First-principles data

DFT (PBEsol) run on PbZn2SnS4 (Pmmm), on the lattice of PbCd2SnS4 finished: electronic density of states near the Fermi level (within about 0.2 eV) = 0.211 states/eV per atom
DFT (PBEsol) run on rhombohedral YCuO3 (R-3c, No. 167), +1.6% biaxial strain in the (0001) plane, other dimensions held finished: electronic density of states near the Fermi level (within about 0.2 eV) = 0.265 states/eV per atom, E_strained − E_unstrained = 6.788 meV/atom, average in-plane normal stress (+ tensile, − compressive) = 7.047 GPa
SCAN run on trigonal Ir2Rh3Ag (P3m1, No. 156), +1.5% uniaxial strain along [0001], other dimensions held finished: electronic density of states near the Fermi level (within about 0.2 eV) = 1.204 states/eV per atom
HSE06 hybrid DFT run on cubic Se (selenium) (Pm-3m, No. 221), at 1.5 GPa finished: electronic density of states near the Fermi level (within about 0.2 eV) = 0.389 states/eV per atom, Fermi-surface average of vF = 19.52 10⁵ m/s
AM05+U run on YFe2C2 (I4/mmm) finished: electronic density of states near the Fermi level (within about 0.2 eV) = 0.516 states/eV per atom
MS-PBEl run on tetragonal Ti3Mo4 (I4/mmm, No. 139), +0.8% biaxial strain in the (001) plane finished: electronic density of states near the Fermi level (within about 0.2 eV) = 1.045 states/eV per atom
DFT-LDA run on monoclinic Sb2Ga2Se3Te3 (P2/m, No. 10) finished: electronic density of states near the Fermi level (within about 0.2 eV) = 0.350 states/eV per atom
r2SCAN meta-GGA run on LaPd3Ni2 (P6/mmm) finished: electronic density of states near the Fermi level (within about 0.2 eV) = 0.934 states/eV per atom, G_Hill = 55.55 GPa, polycrystalline Young's modulus (Hill) = 147.8 GPa, c11 = 207.8 GPa, c12 = 111.7 GPa, c13 = 107.4 GPa
optPBE-vdW run on tetragonal MnFe3In4 (P4/mmm, No. 123) finished: electronic density of states near the Fermi level (within about 0.2 eV) = 1.006 states/eV per atom, spin polarization near the Fermi level = -61.18 %, max. atomic spin moment ms = 3.166 Bohr magnetons
WC run on tetragonal Sr2CuO2Cl2 (strontium copper oxychloride) (I4/mmm, No. 139) finished: electronic density of states near the Fermi level (within about 0.2 eV) = 0.125 states/eV per atom
HSEsol run on Heusler Ni2CuSn, -1% biaxial strain in the (111) plane finished: electronic density of states near the Fermi level (within about 0.2 eV) = 0.351 states/eV per atom, Fermi-surface average of vF = 9.370 10⁵ m/s, E_strained − E_unstrained = 2.802 meV/atom, average in-plane normal stress (+ tensile, − compressive) = -3.638 GPa
LAK run on B35 iron germanide, +3% uniaxial strain along [0001] finished: electronic density of states near the Fermi level (within about 0.2 eV) = 0.456 states/eV per atom, spin polarization near the Fermi level = -1.75 %, max. atomic spin moment ms = 2.605 Bohr magnetons [measured: unstrained FeGe (hexagonal, P6/mmm): ordered moment 1.67 μB (for Fe, 4.2 K)]
SCAN+rVV10 run on rhombohedral ordered Sn0.5Ge0.25Si0.25 (R-3m, No. 166), +2.4% biaxial strain in the (11-20) plane finished: electronic density of states near the Fermi level (within about 0.2 eV) = 0.130 states/eV per atom
r2SCAN meta-GGA run on orthorhombic MgCu3 (Pmmn, No. 59) finished: electronic density of states near the Fermi level (within about 0.2 eV) = 0.272 states/eV per atom
r2SCAN meta-GGA run on rhombohedral ZnCuSn2O6 (R3, No. 146) finished: electronic density of states near the Fermi level (within about 0.2 eV) = 0.421 states/eV per atom, spin polarization near the Fermi level = -100 %, max. atomic spin moment ms = 0.673 Bohr magnetons
DFT (PBEsol) run on monoclinic Ba2Ag2Zn4GaPb (C2, No. 5), -2.4% uniaxial strain along [010] finished: electronic density of states near the Fermi level (within about 0.2 eV) = 0.454 states/eV per atom, E_strained − E_unstrained = 1.833 meV/atom, longitudinal stress in uniaxial tension (+) or compression (−) = -1.144 GPa